DFT results

Compound	Space group	System	Method	Remark	E_vac − E_CBM [eV]
triclinic SeS2 (100) surface	P1	S-terminated, with 2 Se beneath, from the bulk band edges	HSE	-	3.7
brownmillerite Sr2In2O5 (010) surface	-	terminated by a half layer of O, with O beneath, from the bulk band edges	r²SCAN	-	4.4
monoclinic ZnSiAsP (010) surface	Cc	SiP-terminated, with ZnAs beneath, from the bulk band edges	r²SCAN	-	4.0
triclinic C14H28CoN2O12 (100) surface	P-1	H-terminated, with C beneath, from the bulk band edges	r2SCAN+U+rVV10	-	3.2
orthorhombic Cs2Zn(N3)4 (100) surface	Pca2_1	terminated by a half layer of N, with N beneath, from the bulk band edges	r²SCAN	-	1.6
NiIrF6	P-31c	(0001) surface, ending in 3 F over Ir, from the bulk band edges	r²SCAN	-	8.0
Ti2Ru3As2	R3m	(01-12) surface, ending in As over As and 2 Ru, from the bulk band edges	HSE	-	4.2
trigonal WMo3Se4S4 (0001) surface	P3m1	S-terminated, with Mo, S and Se beneath, from the bulk band edges	HSE	-	4.6
Han blue (BaCuSi4O10)	-	(001) facet, terminated by a half layer of Ba, with CuO4 beneath, from the bulk band edges	r²SCAN	-	1.7
gamma-TeO2	P212121	(001) surface, ending in O over Te, from the bulk band edges	HSE	-	1.9
RbMgCl3	P63/mmc	(10-12) surface, ending in half a plane of Cl over Mg, from the bulk band edges	HSE	-	1.9
Cs3SbS4·H2O	P21/c	(010) surface, ending in half a plane of S over Cs, Cs, H, Cs, HO, 3 S, Sb, Sb, 3 S, HO, Cs, H, Cs, Cs and 2 S, from the bulk band edges	HSE	-	2.3
langasite-type Ca3Al3TaSi2O14 (10-10) surface	-	O-terminated, with Ca beneath, from the bulk band edges	HSE	-	2.2
orthorhombic Pr2TiO5 (210) surface	Pnma	terminated by 3 O, with 2 O beneath, from the bulk band edges	r²SCAN	4f levels left out	2.3
triclinic Nd2Mn3Sb4S12 (001) surface	P-1	Mn-terminated, with S beneath, from the bulk band edges	r²SCAN	4f levels left out	3.3
orthorhombic CaCu2O4 (111) surface	Pmna	O-terminated, with Cu beneath, from the bulk band edges	r²SCAN	-	5.3